DFT results

PdTe(10-10) (P63/mmc)/AlInAs2(112) (P-4m2) [zincblende (110)]
functional: r2SCAN+rVV10
shortest distance across: 2.57 Å
interface dipole: 0.13 eV

Cu2WS4(001) (I-42m) with a PdSe(001) (P42/mbc) overlayer
functional: r2SCAN+rVV10 with HSE06 band edges
valence offset (film less substrate): 1.02 eV
conduction offset (film less substrate): -0.37 eV

Fd-3m HfW2(100) on C2/c Bi2Ti4O11(100)
functional: r2SCAN+rVV10
remark: this method failed a lab check: work of separation
work of separation: 2.41 J/m²

HfO2(101) (tetragonal zirconia structure) covered by Rh(111)
functional: r2SCAN+rVV10
spacing: 2.02 Å

MoO3(100) (Pnma)/SnO(001) (P4/nmm)
functional: r2SCAN+rVV10
work of separation: 0.74 J/m²
shortest distance across: 2.99 Å
interface dipole: 2.53 eV

junction between GaAs and MgS, strained to Ge (110)
functional: HSE06 + SOC
remark: this method failed a lab check: barrier for electrons
electron barrier from the first layer into the second: 0.539 eV

GaP0.0625Sb0.9375/AlP0.125Sb0.875 on InP(001)
functional: HSE06 + SOC
electron barrier from the first layer into the second: -0.064 eV
hole barrier from the first layer into the second: 0.513 eV
calculated first layer's gap: 0.714 eV
calculated second layer's gap: 1.163 eV

Cr3Si on GaAs(001)
functional: r2SCAN
interface energy: 2.12 J/m²

Na(110) (Im-3m)/BaCO3(100) (Pnma)
functional: r2SCAN+rVV10
shortest distance across: 2.32 Å
interface dipole: 1.08 eV

Bi substituting for Si at the type-A CoSi2(111)/Si(111) interface, 1.95 × 10¹⁴ atoms per square centimeter
functional: r2SCAN
remark: an idealized interface; this method failed its lab check
shift of the electron barrier (doped less clean): -0.14 eV

Cmcm InBr(010) on Fm-3m BaS(100)
functional: r2SCAN+rVV10 with HSE06 band edges
valence offset (film less substrate): 1.37 eV
conduction offset (film less substrate): -0.39 eV

IrF3(10-14) (R-3c)/Lu2Sn2O7(110) (Fd-3m)
functional: r2SCAN+rVV10
work of separation: 2.15 J/m²
shortest distance across: 1.99 Å
interface dipole: 1.87 eV

Hf5Sn3 on 6H-SiC(000-1)
functional: r2SCAN
interface energy: 1.50 J/m²

LaPO4(010) (monazite type) covered by Cu(001)
functional: r2SCAN+rVV10 with HSE06 band edges
electron barrier: 3.27 eV

Al3Mo on amorphous HfSiO4
functional: r2SCAN with HSE06 band edges
remark: a learned potential made the glass; doubtful
hole barrier: 4.823 eV

HfO2(100) (Pca21)/Ta(100) (Im-3m)
functional: r2SCAN+rVV10
remark: this method missed its lab check
static permittivity of the film along the normal: 18.5

InSb(100) (F-43m)/Mg2NF(001) (I41/amd)
functional: r2SCAN+rVV10
work of separation: 0.63 J/m²
shortest distance across: 2.28 Å
interface dipole: 1.40 eV

ScRu/ZnO(0001)
functional: r2SCAN
interface energy: -3.27 J/m²

Ag(111) (Fm-3m)/Al2O3(01-12) (R-3c)
functional: r2SCAN+rVV10
remark: this method failed a lab check: work of separation
work of separation: 0.87 J/m²

SiO2(10-10) (P3221)/MoN(11-20) (P63mc)
functional: r2SCAN+rVV10
remark: this method missed its lab check
electronic permittivity of the film along the normal: 2.43

a-HfO2/4H-SiC gate stack
functional: dielectric-dependent PBE0
remark: a learned potential made the glass
calculated insulator gap: 6.236 eV

TiRu(110) (Pm-3m)/ScNbO4(110) (P2/c)
functional: r2SCAN+rVV10
shortest distance across: 1.97 Å
interface dipole: 1.02 eV

SiO2(001) (α-cristobalite structure) covered by Pb(111)
functional: r2SCAN+rVV10
spacing: 1.46 Å

Ba2OTe(001) (P4/nmm) with a ScAlO3(100) (Pnma) overlayer
functional: r2SCAN+rVV10 with HSE06 band edges
valence offset (film less substrate): -3.00 eV
conduction offset (film less substrate): 1.12 eV